Computed values

Compound & Case & Method & Remark & Segregation energy at the most favorable segregation site, referenced to the lowest-energy bulk Rh site (negative means segregation is favorable) [eV] \\
\hline
Co at the Σ5 CSL twist boundary on the (001) plane of fcc Rh & 1.38 solute atoms per nm² & RPBE & the same calculation in r2SCAN missed its lab check & -0.11 \\